Computed values

crystal & symmetry & theory & D(E) averaged from about 0.2 eV below to about 0.2 eV above E$_F$ [states/eV per atom] & Fermi velocity averaged over the Fermi surface [10⁵ m/s] \\
\hline
AuRhCu$_2$ intermetallic & P4/mmm & OFR2 & 0.751 & 3.439 \\